Task: estimate the r2SCAN+rVV10 result for layered perovskite Sr3Ti2O7 (Ruddlesden-Popper type) with Pb occupying 4 of the Sr sites in every 2 formula units (most stable configuration found, cell and ions fully relaxed, C2/m symmetry) (remark: not checked against measurements; functionals give different space groups).
Answer: effective number of nearest neighbors around Sr 11.8, maximum displacement d_max of Sr from its ideal site 0.00 Å, mean distance between titanium and its coordinating neighbours 1.929 Å, length of the shortest bond to any titanium atom 1.802 Å, effective number of nearest neighbors around Ti 5.3 and maximum displacement d_max of Ti from its ideal site 0.08 Å

Q: What does ωB97M-V//ωB97X-D3(BJ) give for gaseous HfCl2(OSiMe3) (name: dichloro(trimethylsiloxo)hafnium) (remark: not checked against measurements)?
A: The adiabatic ionisation potential (AIP) for forming the rearranged cation is 6.46 eV.